First-principles data

With DFT (r2SCAN), we obtain for the tungsten–iridium interface formed by joining the bcc W(110) and fcc Ir(111) surfaces (listed from the bottom up, matched at 14:15 surface cells, strained by up to 1.4%, each crystal's close-packed rows turned from the last one's by 11°) (remark: an idealized interface) a Bader charge transfer per unit area, bottom W (positive when this W donates electrons) of 5.2 e/nm² and a net sheet charge density of the upper Ir (Bader partitioning) of -5.2 e/nm².